[HSE06] TaMo2WN4 (Amm2): DOS within ~0.4 eV of E_F = 0.311 states/eV per atom, G_Hill = 203.9 GPa, Young's modulus (Voigt–Reuss–Hill average) = 520.5 GPa, maximum phonon frequency at Γ (simulation cell) = 643.3 1/cm, formation energy referenced to the P-6m2 phases of Mo3WN4 and Ta3WN4 = -11.00 meV atom⁻¹, Poisson's ratio (Hill) = 0.277
[rMS-RPBEl] CaF2-type PtAl2 (remark: doubtful): DOS within ~0.4 eV of E_F = 0.342 states/eV per atom